Simulation summary

| formula | space group | system | method | remark | fraction of the ballistic conductance carried by surface states (more than 75% of their weight within 5 Å of the surface) [%] |
|---|---|---|---|---|---|
| Os | P63/mmc | free-standing 4.97 nm thick (0001) film, 23 atomic layers, 300 K, current along [11-20], by projection on atomic spheres | r2SCAN | - | 5 |
| Cu | Fm-3m | free-standing 3.1 nm thick (111) film, 15 atomic layers, with 9 N atoms/nm² adsorbed in an ordered layer on the top face, 300 K, current along [10-1], by projection on atomic spheres | r2SCAN | the adsorbed layer is unstable against desorbing as molecules | 1 |
| Au | Fm-3m | free-standing 3.06 nm thick (110) film, 21 atomic layers, 300 K, current along [1-10], by projection on atomic spheres | r2SCAN | - | 0.0 |
| Nb | Im-3m | free-standing 2.99 nm thick (100) film, 18 atomic layers, 300 K, current along [001], by projection on atomic spheres | r2SCAN | - | 2 |
| IrAl | Pm-3m | isolated 2.96 nm thick (110) slab, 14 monolayers, 300 K, transport along [001], projected onto atomic spheres | r2SCAN | - | 37 |
| RuAl | Pm-3m | isolated 2.95 nm thick (110) slab, slab of 14 atomic layers, ordered F adlayer (7.9 atoms/nm²) on the top surface, 300 K, transport along [001], projected onto atomic spheres | r2SCAN | magnetic here, unlike the bulk, perhaps spuriously; functionals differ widely on its moments | 0.0 |